PtBrCl (#4)
functional: HSE06+D3
net magnetic moment μ: 0.0 Bohr magnetons per atom